First-principles data

When an In atom (bonded to 5 O at 2.05 to 2.35 Å) in amorphous InGaZnO$_{4}$ with a low mass density of 5.24 g cm⁻³ (defect-free, melt-quenched sample 3) is calculated with r2SCAN meta-GGA (remark: such values missed their lab check, which had only other elements; a learned potential made the glass), the quadrupole coupling C_Q of ¹¹⁵In is 113 MHz and the field-gradient asymmetry η is 0.68.